According to r2SCAN, a P substitutional on Sb (next to 5 In and 1 Sb) in monoclinic In$_3$AsSb$_2$ (No. 12) (1 out of 8) has a density of states within about 0.4 eV of the Fermi level of 0.349 states/eV per atom.
According to r2SCAN, a Cr substitutional on Mn in monoclinic SrMn$_2$F$_6$ (strontium manganese fluoride) (No. 12) (1 out of 8) (remark: not the ground state) has a net spin moment of the cell of 39 μB and a largest spin moment on one atom of 4.380 μB.
According to HSE06, a neutral vanadium vacancy (next to 2 Al and 6 V) in orthorhombic V-Al compound V$_7$Al (No. 65) (Al-rich limit, 32-atom supercell) (remark: doubtful: it includes the strain energy of another functional's geometry) has a formation energy of 2.96 eV.
According to r2SCAN, the (010) surface of RhAsS (Pca21) (5.8 Å film) has an electron affinity of 4.61 eV.
At the r2SCAN level, a (001)-oriented surface of monoclinic ScBiO$_3$ (scandium bismuth oxide) (No. 14) (11.3 Å thin film) shows an ionization energy of 5.66 eV.
According to PBEsol+D3(BJ), MgCdCu3Si (P63mc) (remark: doubtful: it includes the strain energy of another functional's geometry) has an energy of mixing from Mg2Cu3Si and Cd2Cu3Si in the P63/mmc structure of -18.12 meV/atom.
At the PBEsol level, hexagonal Co-Ag compound Co$_3$Ag (No. 187) shows a volume of 12.1 Å³/atom.
According to r2SCAN, orthorhombic CuRe$_2$Co$_3$Si$_3$ (copper rhenium cobalt silicide) (No. 38) has a density of states within about 0.4 eV of the Fermi level of 0.873 states/eV per atom.